| Compound | Space group | Theory | r²SCAN bandgap excluding SOC [eV] |
|---|---|---|---|
| orthorhombic Rb2SnBr4 | Cmmm, No. 65 | r2SCAN meta-GGA | 2.92 |
| monoclinic AcCrO4Br | C2/m, No. 12 | r2SCAN meta-GGA | 1.30 |